[PBEsol] Fe4Pt2Pd2GaSi2Ge [I4mm]: magnetization M = 0.67 μ_B/atom
[vdW-DF3-opt2] intermetallic TiMoAl2(100) [Imm2], d_slab = 12.2 Å: work function φ = 4.29 eV
[MACE-MPA-0 (machine-learned potential)] ordered Hg0.6Zn0.4Te(100) [I-4m2], d_slab = 8.9 Å: specific surface energy = 0.12 J/m2
[r2SCAN] Sc3CAs [Cmcm]: computed E_gap = 0.00 eV
[PET-OMat-S (machine-learned potential)] molybdenum vanadium tin sulfide (Mo2VSnS8) [P3m1], neutral Mo-site vacancy (site 1 of 2), 36-atom simulation cell, with respect to the elemental phases (remark: doubtful: it includes the strain energy of another functional's geometry): E_form = 5.80 eV
[vdW-DF2] intermetallic La4NiGa3 [Pmm2], neutral La on the Ni site, 32 atoms/cell: density of electronic states g(E) within roughly 0.4 eV on either side of the Fermi level = 0.999 states/eV per atom
[HISS+SOC] lutetium zirconium oxide (Lu2ZrO5) [Cmcm]: computed direct band gap = 6.668 eV, hole eff. mass (directional harmonic avg.) = 1.478 m0
[M06-SX] In5GaP5As [Pmm2], neutral In-site vacancy (site 3 of 5), 24 atoms/cell (remark: doubtful): total spin moment per cell = 0.251 μ_B, maximum local spin moment = 0.031 μ_B
[PET-OMat-S (machine-learned potential)] Ti3Se3S2Te [Cm] (remark: doubtful: it includes the strain energy of another functional's geometry): ΔEf = -1.10 eV atom⁻¹
[r2SCAN] tetragonal germanium phosphide [I4mm], neutral P-site vacancy, 32 atoms/cell: density of electronic states g(E) within roughly 0.4 eV on either side of the Fermi level = 0.245 states/eV per atom
[r²SCAN-L] manganese hafnium fluoride (MnHfF6) [Fm-3m], Nb replacing Hf, substitution level 1/4 (remark: doubtful: it includes the strain energy of another functional's geometry): substitution energy E_sub = 4.49 eV
[r2SCAN] Mg2SnSiP4 [I-4], (100) surface, 8.7 Å film: ionisation energy = 5.09 eV